Computed values

wurtzite-structure AlN containing 25 at.% beryllium and 25 at.% germanium relative to total cations, σ = 0, single SQS configuration, Al24Be12Ge12N48 by HSE (remark: not checked against measurements) -> cell length a 3.043 Å, c-axis lattice parameter 4.909 Å
non-crystalline In-Zn oxide of metal composition In:Zn = 2:1, Zn atom (bonded to 4 O; 3.89 Å from the defect) at an O vacancy holding one H (charge +1; as H on metal; the missing O was bonded to 3 In and 1 Zn; nearest metals Zn at 1.8 Å, In at 2.1 Å, In at 2.3 Å, In at 2.6 Å and In at 3.4 Å) by HSE06 on r²SCAN geometries (remark: such values missed their lab check; a learned potential made the glass) -> ⁶⁷Zn NMR quadrupolar coupling parameter C_Q -18.0 MHz
shorted PbTiO3-based FeCAP (P4mm phase, (001) orientation) with V(001) electrodes, film: 17 cation layers, termination: TiO2, electrodes: V (bcc) strained to the film, model: abrupt single-domain by HSE06 band edges on the r²SCAN+rVV10 line-up (remark: this method missed its lab check; the electrode is strained by up to 7.9%; sensitive to the k-mesh; carriers spilled into the film in r2SCAN+rVV10, so barriers and fields reflect a pinned band edge, not the interface) -> conduction-band offset from the electrode Fermi level (P away from the interface) 0.46 eV, electron barrier Φe at the interface with positive bound polarization charge 0.18 eV, hole Schottky barrier height with polarization pointing away from the interface 2.43 eV, depth of the valence-band maximum below the electrode Fermi level (P toward the interface) 2.70 eV
SiHC(CH3)(NCH3)2(ads) on Co(0001) by rev-vdW-DF2 (remark: some starts fell apart, so it may be short-lived) -> minimum adsorbate–surface N–Co distance 1.97 Å, minimum adsorbate–surface Si–Co distance 2.25 Å, minimum adsorbate–surface H–Co distance 1.67 Å, longest C–N bond in the adsorbed species 1.51 Å, length of the C–C bond in the adsorbed state 1.53 Å, intramolecular C–Si bond length of the adsorbed species 2.09 Å
wurtzite-structure AlN containing 16.7 at.% calcium and 16.7 at.% zirconium relative to total cations, (0001) film, equibiaxial strain -2%, one SQS realization, cell contents Al32Ca8Zr8N48 by r²SCAN (remark: not checked against measurements) -> longitudinal sound velocity v33^D 8.57 km s⁻¹
hcp Ru (P63/mmc), V migration by the vacancy mechanism, path: the lowest for long-range travel, on Ru's site, paired with a vacancy of Ru by r²SCAN -> migration barrier 2.02 eV
isolated Ag atom on a suspended pristine 1T-ZrS2 monolayer, at the site where it adsorbs by r²SCAN+rVV10 (remark: the spin state depends on the k-mesh) -> Hirshfeld spin moment of Ag 0.01 μ_B, total spin magnetic moment 1 μ_B
Ga2O3 in the amorphous phase, O atom (bonded to 3 Ga; 2.56 Å from the defect) at interstitial H (charge +1; as a hydroxyl; nearest metals Ga at 2.2 Å, Ga at 2.3 Å, Ga at 2.6 Å, Ga at 2.9 Å and Ga at 2.9 Å) by r²SCAN (remark: such values missed their lab check; a learned potential made the glass; includes a lasting rearrangement of the glass) -> ¹⁷O quadrupole coupling constant (C_Q) 5.07 MHz, asymmetry parameter η of the electric field gradient tensor 0.79
CH2NCHC(CH2)O(a) → CH2C(O)CHNCH(a) + H(a) on the Cu(111) facet by rev-vdW-DF2 (remark: this method missed its lab check) -> barrier height from the adsorbed reactant to the transition state 1.33 eV
gaseous OsO2Cl⁺, singlet, cation of: chlorodioxoosmium by ωB97M-V//ωB97X-D3(BJ) -> relative electronic energy of the triplet (singlet = 0) 0.54 eV
CaSi (calcium monosilicide) (Cmcm, orthorhombic), V_CaV_Si by RPBE + transition-state theory with r²SCAN vibrations (remark: the same calculation in r2SCAN missed its lab check on diffusion in compounds; a lower path may exist; uses lower magnetic states in which it wasn't relaxed) -> log10 of the defect diffusion coefficient along the a axis in cm²/s at 300 °C -18.5
NH2 adsorbed on Al-terminated Al3Ti(110) by rev-vdW-DF2 (remark: this method missed its lab check) -> formation energy with NH3(g) and H2(g) as reference states -1.06 eV
Sb adatom defect in free-standing monolayer MoS2 (2H phase) by rev-vdW-DF2 (remark: such values missed their lab check) -> ε(+/0) − Ev 0.51 eV, Ec − ε(+/0) 1.22 eV, (+1/0) transition level referenced to vacuum -5.65 eV, ε(0/-) − Ev 1.72 eV, Ec − ε(0/-) 0.00 eV, (0/-1) transition level referenced to vacuum -4.44 eV
diamond cubic Si (Fd-3m), interstitial Tc, charge -1, spin 1, about Td symmetry, nucleus: Si with 4 Si at 2.35 to 2.36 Å, 8.17 Å from the atom with the most spin, mean of 12 alike by r²SCAN on HSE06 geometries (remark: sensitive to the k-mesh; the isotropic part lacks core polarization) -> ²⁹Si a_iso -2.88 MHz, anisotropic ²⁹Si hyperfine constant b (A∥ = a + 2b) -0.23 MHz
Si3N4 glass, reaction Si-N + H2S → Si-SH + H-N of one molecule with one Si-N bond, at a typical 1.74 Å bond making Si–N–Si angles of 109° and 130°, target Si bonded to 4 N, leaving N to 3 Si by rev-vdW-DF2 on r²SCAN+rVV10 geometries (remark: barely checked against measurements; a learned potential made the glass; other bonds change too; probably about 0.2 eV too low, to judge by coupled cluster on molecules; includes the molecule's move from another atom, where it may react more easily; the attacked bond doesn't fully break) -> ETS − E(lowest state of the molecule beside the bond) 0.87 eV
SiC (silicon carbide) (F-43m, cubic), Al substituting for C at the (110) antiphase boundary, with an in-plane translation away from the ideal structure, q = -1 by HSE06 on r²SCAN geometries (remark: not checked against measurements; the reference site may not be converged) -> segregation energy at the site closest to the fault plane (negative = bound) -3.813 eV
t-HfO2 (101) slab in vacuum (P42/nmc, 5 cation layers), indexed with a = 3.6 Å, b = 3.6 Å, c = 5.2 Å, coverage of 1 NH3 per 45 Å² on each surface by r²SCAN+rVV10 (remark: not checked against measurements; it may have no barrier to the lower form; sensitive to the arrangement of H; only metastable; the k-mesh can miss a band edge) -> ionisation energy (mean of both faces) 5.77 eV, mean electron affinity of the two faces 1.01 eV, computed band gap (counting any surface states) 4.76 eV
HfZrO4 (HZO) (Pc, monoclinic), Ti on the Hf site, ordered alloy, ground-state structure in each charge state by r²SCAN (remark: not checked against measurements) -> P_min (q = 0), lowest principal value of the elastic dipole tensor Pij (P > 0 for expansion) -7.1 eV, intermediate eigenvalue of the elastic dipole tensor in charge state 0 (positive for lattice expansion) -5.4 eV, largest principal value of the elastic dipole tensor in charge state 0 (positive for lattice expansion) -3.0 eV
cyclo[C(CHCH)CHCHCHCH]* → cyclo[C(CHC)CHCHCHCH]* + H* on Ir(111) by rev-vdW-DF2 -> stretched C-H bond length in the TS geometry (bond breaking) 1.54 Å, rigid-slab imaginary frequency at the first-order saddle point, given as a positive number 866 cm^-1, net QTAIM charge on the adsorbate in the transition state -0.43 e, change in forward activation energy on including zero-point energy -0.15 eV
non-crystalline In-Ga oxide of metal composition In:Ga = 1:5, In atom (neighbours O at 2.05, 2.10, 2.12, 2.18 and 2.27 Å; nearest metal Ga at 3.00 Å; 4.24 Å from the defect) at an O vacancy (charge +1; the missing O was bonded to 3 Ga; nearest metals Ga at 1.8 Å, Ga at 2.2 Å, Ga at 2.4 Å, Ga at 3.4 Å and Ga at 3.5 Å) by r²SCAN (remark: not checked against measurements; a learned potential made the glass; this method's Ga and In couplings were 30 to 70% too small in two measured radicals; the isotropic part lacks core polarization; this form is never the stable one in HSE06) -> ¹¹⁵In Fermi contact hyperfine coupling -15.8 MHz, smallest-magnitude principal value of the ¹¹⁵In hyperfine tensor -15.4 MHz, A_mid(¹¹⁵In) (hyperfine principal value of intermediate magnitude) -15.8 MHz, principal hyperfine parameter Aii of ¹¹⁵In (largest in magnitude) -16.2 MHz
amorphous SiO2 with 4.1 OH per nm², etch step (*O)2SiF2 + HCl(g) → (*O)SiClF2 + *OH (HCl breaking the Si-O back bond; once the site has reacted with 1 HF), at a site where one Si atom starts bonded to F at 1.57, F at 1.57, O at 1.61, O at 1.61 Å, 1.45 nm² cell by rev-vdW-DF2//r²SCAN+rVV10 (remark: not checked against measurements; one patch of a glass that a learned potential made; one site of one small amorphous model; the surface is metastable, as it has a lower form) -> E_ads before reaction (negative = bound) -0.48 eV, E(product) − E(separated reactants) -0.03 eV, reaction energy relative to the separated reactants, at the most favorable site found -0.13 eV
S⁻ production by DEA to gas-phase MoS2 with MoS as the neutral fragment by CCSD(T)//ωB97X-D3(BJ) (remark: not checked against measurements; some of this molecule's thresholds have a large triples correction) -> 0 K thermochemical threshold energy 2.69 eV
Σ13 (431)[-111] symmetric tilt grain boundary in bcc W by r²SCAN (remark: this method missed its lab check) -> grain boundary energy 2.544 J m⁻², interfacial excess volume per unit area 0.31 Å
gaseous Ir(acac)(C2H4), name: (acetylacetonato)(ethylene)iridium by ωB97M-V//ωB97X-D3(BJ) (remark: not checked against measurements) -> first vertical ionization energy 6.89 eV, adiabatic ionization potential 6.79 eV, electron affinity (vertical) 0.34 eV, adiabatic electron affinity EA_ad 1.24 eV, first VDE of the corresponding monoanion 1.77 eV
bare (110)-oriented molybdenum surface, intact adsorbed W(CO)6, surface coverage 0.89 nm⁻² by r²SCAN on r²SCAN+rVV10 geometries (remark: partly dissociated, with a bond stretched by over 18%) -> work function (WF) of the surface with the adsorbed species 5.02 eV
cementite-type Pd3P, r2SCAN cell and atomic positions, with b > a > c by LAK -> average carrier speed at the Fermi level 5.26 ×10⁵ m/s
Mo3Al (Pm-3n, cubic), (100) slab, outer planes as cut: AlMo2/Mo/AlMo2/Mo at depths of 0.0/1.2/2.5/3.7 Å by optB88-vdW//rev-vdW-DF2 (remark: not checked against measurements) -> specific surface energy (at mid-range chemical potentials) 2.69 J m⁻²
a Ge dangling bond (backed by two Ge and one O) near the interface of GeO2 on Ge(001), 0.9 Å into the Ge from interface 1, total charge 0, reaction: Ge-H + HF → Ge-F + H2 by r²SCAN (remark: one path at one site in one model; not checked against measurements) -> forward energy barrier 1.57 eV, activation energy of the reverse reaction 1.65 eV, ΔE_rxn -0.08 eV
InGaZnO4 (P2/m), N on O's site, with its cations ordered, on the O site with 2 Ga + 2 Zn neighbours at a mean 2.03 Å, net spin 1 μB at charge 0 and 0 μB at charge -1 by r²SCAN + one-dimensional multiphonon theory with HSE06 coupling (remark: other routes probably dominate; near or past the s-wave limit, so it only shows fast capture; depends on where the coupling is taken; such values missed their lab check badly, and real capture can be far faster) -> direct NMP hole capture cross section, 300 K, charge state -1 3.6e-14 cm²
aqueous half-reaction [MoF2(OH)3(H2O)]⁻ + H⁺ + e⁻ ⇌ [MoF2(OH)2(H2O)2]⁻ by PBE0-D3(BJ)/SMD//B3LYP-D4 with 12 explicit outer waters (remark: the method's mean absolute error on like measurements is 0.19 V) -> E° vs SHE -0.05 V
the gas-phase ion-pair formation e⁻ + ReCl4 → ReCl3⁺ + Cl⁻ + e⁻ by CCSD(T)//ωB97X-D3(BJ) (remark: not checked against measurements) -> 0 K thermochemical threshold energy 7.91 eV
one added water molecule (whole or as two hydroxyls) in amorphous In-Ga oxide (In:Ga = 3:1), at a site beside a void where it rests at charge 0 as two hydroxyls, with O bonded to Ga at 1.95 Å, In at 2.14 Å, In at 2.30 Å, and O bonded to Ga at 1.88 Å, In at 2.24 Å, Fermi level at the conduction band minimum, against water vapour by HSE06 (relaxed in HSE06) (remark: a learned potential made the glass; not checked against measurements, and a related check on crystals missed; without dispersion; one site in one model; includes a lasting rearrangement of the glass) -> E^f (q = 0) -0.89 eV